Calculated properties

We ran GGA-PBEsol on a La dopant on a Ca site in CaAu2Al (P6_3/mmc) (1 in 8) and found that its density of states within about 0.4 eV of the Fermi energy is 0.421 states/eV per atom. We ran GGA-PBEsol on Ni substituting for Mn (site 1 of 2) in Mn3Co4Si (I4/mmm) (1 in 12) and found that its energy of substitution is 0.5 eV. When a (1 0 0) slab of NbW2Mo4 (I4mm) (7.9 Å film) is calculated with HSE, the density of states within about 0.2 eV of the Fermi energy is 0.842 states/eV per atom. When a (0 1 0) slab of Li5NBr2 (Immm) (6.0 Å film) is calculated with HISS, the electron affinity is 1.8 eV. When an ultrathin sheet of MgSnGe2O6 (R3) (2 layers) is calculated with HISS (remark: doubtful), the E_vac − E_VBM is 6.9 eV. When a N dopant on a B site (site 1 of 3) in yttrium tetraboride (YB4) (P4/mbm) (1 in 32) is calculated with r²SCAN, the density of states within about 0.4 eV of the Fermi energy is 0.126 states/eV per atom. When a (11-20) slab of 2H-aluminum phosphide (3.9 Å film) is calculated with revTPSS (remark: doubtful: it includes the strain energy of another functional's geometry), the specific surface energy is 0.7 J/m^2. When Mg3YLu2Ir2Au (Amm2) is calculated with r²SCAN, the density of states within about 0.4 eV of the Fermi energy is 0.543 states/eV per atom and the mixing enthalpy with respect to P-62m Mg3Y3Ir2Au and P-62m Mg3Lu3Ir2Au is 0.691 meV per atom. When Fe7Co (I4/mmm) is calculated with GGA-PBEsol, the ΔHf is 0.0 eV per atom. When HfZr2PdNiCuAl3 (Pm) is calculated with rVV10 (remark: doubtful: it includes the strain energy of another functional's geometry), the ΔHf is -0.6 eV per atom. We ran vdW-DF-cx on a Bi dopant on a Se site in chalcopyrite copper gallium diselenide (I-42d) (1 in 16) and found that its computed ε(lowest unoccupied) − ε(highest occupied) is 0.000 eV. When LiLuSeS (P1) is calculated with SOGGA, the ΔHf is -1.7 eV per atom. We ran B1WC on In2BiSb (P-4m2) and found that its computed E_gap is 0.0 eV. When a (11-20) slab of LaHfSbO6 (P312) (5.4 Å film) is calculated with GGA-PBEsol, the electron affinity is 4.3 eV. When GeSnC3 (Imm2) is calculated with GGA-PBEsol (remark: doubtful: it relaxed to a cell whose proportions differ from the given one's by over 8%), the ΔHf is 1.0 eV per atom. When Ti5Rh4Pt (P4/mmm) is calculated with WC, the density of states within about 0.2 eV of the Fermi energy is 1.154 states/eV per atom. When a neutral vacant Hf site in Hf6In2N (Fm-3m) (36-atom cell, from the pure elements) is calculated with r²SCAN, the formation enthalpy is 2.0 eV. We ran GGA-PBEsol on a Zn dopant on an In site in silver indium telluride (AgInTe2) (I-42d) (1 in 8) (remark: doubtful) and found that its energy of substitution is 0.2 eV. When W2S3Te (P2/m) is calculated with r²SCAN+D3(BJ), the lattice parameter a is 5.600 Å, the lattice parameter b is 3.256 Å and the unit-cell edge length c is 13.03 Å. We ran r²SCAN on a (0 0 1) slab of Cr2Rh5 (C2/c) (10.1 Å film) (remark: doubtful) and found that its density of states within about 0.2 eV of the Fermi energy is 1.057 states/eV per atom, its spin polarisation near the Fermi level is 36.51 % and its highest spin moment of any atom is 3.416 μB. We ran r²SCAN+rVV10 on CsKNiCl5 (Imm2) and found that its cell volume per atom is 29 A^3/atom. We ran AM05 on Sc2AgAuAl2 (P3) (remark: doubtful: it includes the strain energy of another functional's geometry) and found that its mixing enthalpy with respect to P-62c ScAuAl and P-62c ScAgAl is -0.303 meV per atom. When a neutral vacant C site (next to 6 Ti) in Ti3CrC4 (R-3m) (32-atom cell) is calculated with r²SCAN+rVV10, the density of states within about 0.4 eV of the Fermi energy is 0.365 states/eV per atom, the spin polarisation near the Fermi level is 42.62 %, the M_tot per cell is 6.7 μB and the highest spin moment of any atom is 1.866 μB. When a neutral vacant Si site (site 2 of 2) in PtPdSi2 (P2_1/m) (32-atom cell) is calculated with r²SCAN, the average outward displacement of the defect's nearest neighbors is -0.001 Å and the max. displacement of host atoms is 0.162 Å.